Computed values

1. a-InGaZnO4 (cooling rate 3 K/ps), In atom (bonded to 5 O; 3.54 Å from the defect) at interstitial H (charge +1; as a hydroxyl; nearest metals Ga at 2.3 Å, Zn at 2.4 Å, Zn at 2.5 Å, Ga at 2.6 Å and Zn at 3.2 Å): LAK on r²SCAN geometries (remark: such values missed their lab check, which had only other elements; a learned potential made the glass) ¹¹⁵In NMR quadrupolar coupling parameter C_Q 256 MHz